First-principles data

Pb3S2Se4Zn3 (P-3m1) / DFT-LDA (remark: doubtful: it includes the strain energy of another functional's geometry) / formation energy: -0.44 eV/atom
Zr3TaIn2C2 (P3m1) / SevenNet-l3i5 (machine-learned potential) / formation energy: -0.65 eV/atom
Cl5MoORb2 (I4mm) / LAK (remark: doubtful: it includes the strain energy of another functional's geometry) / formation energy: -1.93 eV/atom
AgClSrTe (P4/nmm) / PET-OMat-S (machine-learned potential) / formation energy: -1.44 eV/atom
Cd2MgTe4Zn (Pmm2) / GGA-PBEsol / formation energy: -0.49 eV/atom
CoRu7 (Fm-3m) / SevenNet-0 (machine-learned potential) / formation energy: 0.08 eV/atom
Ga2B2NAs3 (Amm2) / r²SCAN / formation energy: 0.11 eV/atom
Cu2GeMgSe4 (I-4) / r²SCAN / formation energy: -0.58 eV/atom
Au3MgNi3Sc5 (Imm2) / MS-B86bl (remark: doubtful: it includes the strain energy of another functional's geometry) / formation energy: -0.63 eV/atom
C2SiTi3V (Cmcm) / WC (remark: doubtful: it includes the strain energy of another functional's geometry) / formation energy: -0.85 eV/atom
PdAuAl2 (P-3m1) / TM / formation energy: -0.34 eV/atom
Hg2SeTe (I2_12_12_1) / GGA-PBEsol / formation energy: -0.17 eV/atom
Hf3Pt2S7Se3 (P3m1) / DFT-LDA (remark: doubtful: it includes the strain energy of another functional's geometry) / formation energy: -1.13 eV/atom
BeSe2 (Pnnm) / r²SCAN / formation energy: -0.31 eV/atom
PdTa (P4/mmm) / RPA@r2SCAN / formation energy: -0.31 eV/atom
TiTaO4 (P2/c) / r2SCAN+rVV10 (remark: doubtful: it includes the strain energy of another functional's geometry) / formation energy: -3.21 eV/atom
Li2PbGeSe4 (I-42m) / HSE / formation energy: -0.82 eV/atom
Co4Ir3 (R3m) / PET-OMat-S (machine-learned potential) / formation energy: 0.07 eV/atom
N5Y4Zr (I4/m) / r²SCAN / formation energy: -2.03 eV/atom
S3SeSnW, ultrathin sheet / DFT-LDA (remark: doubtful: it includes the strain energy of another functional's geometry) / formation energy: -0.33 eV/atom
Fe4Co3 (I4/mmm) / MACE-MPA-0 (machine-learned potential) / formation energy: -0.05 eV/atom
Al2EuPt (R-3m) / HSE / formation energy: -0.86 eV/atom
NiHgC6N6 (Fm-3m) / MACE-MPA-0 (machine-learned potential) / formation energy: 0.56 eV/atom
V2Sn2S7Se (P3m1) / r²SCAN (remark: doubtful: it includes the strain energy of another functional's geometry) / formation energy: -0.69 eV/atom
Au2IrSc4Zn (R-3m) / PET-OMAD-S (machine-learned potential) / formation energy: -0.77 eV/atom
CoFeTa10 (I4/mmm) / SevenNet-0 (machine-learned potential) / formation energy: -0.06 eV/atom
CrSb2Zr6 (P-62m) / DFT-LDA (remark: doubtful: it includes the strain energy of another functional's geometry) / formation energy: -0.45 eV/atom
Hg2Mg2Te5Zn (R3m), R3m order with 12% unlike pairs / PET-OMAD-S (machine-learned potential) / formation energy: -0.45 eV/atom
BiCs6SbTe6 (R3m) / PET-OMAD-S (machine-learned potential) / formation energy: -0.76 eV/atom
CdGa2MgPt4 (Cmmm) / HSE (remark: doubtful: it includes the strain energy of another functional's geometry) / formation energy: -0.73 eV/atom
BaO6RuSb (P312) / GGA-PBEsol / formation energy: -1.75 eV/atom
Fe8MnPd4Pt3 (P4mm) / GGA-PBEsol / formation energy: -0.04 eV/atom